formula	space group	case	method	remark	result
AgSb2	P-3m1, No. 164	cell parameters taken from CdSb2	MS2	-	density of states within about 0.2 eV of the Fermi level 0.464 states/eV per atom; mean Fermi velocity 8.448 10⁵ m/s
CdO	Fm-3m	on the lattice of CaO	vdW-DF-cx	-	density of states within about 0.2 eV of the Fermi level 0.269 states/eV per atom; mean Fermi velocity 2.294 10⁵ m/s
PdCu2Al	P4/mmm, No. 123	-	GGA-PBEsol	-	density of states within about 0.2 eV of the Fermi level 0.395 states/eV per atom; mean Fermi velocity 6.595 10⁵ m/s; shear modulus (Hill average) 58.95 GPa; Young's modulus (Hill average) 158.2 GPa; elastic constant C11 208.8 GPa; elastic constant C12 156.6 GPa
Cu2Al	Cmc21, No. 36	-	r²SCAN	-	density of states within about 0.2 eV of the Fermi level 0.285 states/eV per atom
CaLa2AuAl3Ge2	Amm2, No. 38	-	AM05	-	density of states within about 0.2 eV of the Fermi level 0.440 states/eV per atom
Li2Cu	I4/mmm	on the lattice of Ag2Cu	TM	-	density of states within about 0.2 eV of the Fermi level 0.406 states/eV per atom; mean Fermi velocity 6.486 10⁵ m/s
TaN2F4	P-1	+1.5% uniaxial strain along [001]	MVS	-	density of states within about 0.2 eV of the Fermi level 0.706 states/eV per atom
IrPtGe	F-43m, No. 216	-	WC	-	density of states within about 0.2 eV of the Fermi level 0.318 states/eV per atom; mean Fermi velocity 9.773 10⁵ m/s
TiHf4AlC2	P-6m2, No. 187	-	TM	-	density of states within about 0.2 eV of the Fermi level 0.392 states/eV per atom
L12 TaRh3	Pm-3m	+1.2% uniaxial strain along [001]	DFT-LDA	-	density of states within about 0.2 eV of the Fermi level 0.516 states/eV per atom; mean Fermi velocity 5.462 10⁵ m/s; energy relative to the unstrained cell 2.208 meV/atom; uniaxial stress, positive in tension 4.264 GPa
TaMoVCrC2	P4mm, No. 99	[110] axis strained uniaxially by -2%	MS-PBEl	-	density of states within about 0.2 eV of the Fermi level 0.512 states/eV per atom; energy relative to the unstrained cell 9.105 meV/atom; uniaxial stress, positive in tension -12.56 GPa
MoAu6Zn	P4/mmm	-	PBEsol+SOC	doubtful: a missing or small moment may come from starting with too little spin, or none	density of states within about 0.2 eV of the Fermi level 0.941 states/eV per atom; largest spin moment on one atom 0.001 μB